First-principles data

Calculations on the band of the O-H stretch of OH bonded to Si (one mode per cell) at the reacting site before the step Ga-O-H* + HfCl4 → Ga-O-HfCl3* + HCl (earlier: GaMe3 binds at O-H and loses Me as CH4, then H2O replaces the grafted group's Me with OH, releasing CH4 (twice)) on α-cristobalite SiO2(101) with 4.9 single silanols per nm² (1.6 nm² cell) with rev-vdW-DF2 (remark: such values missed their lab check in r2SCAN+rVV10) yield a wave number (harmonic) of 3646 cm⁻¹.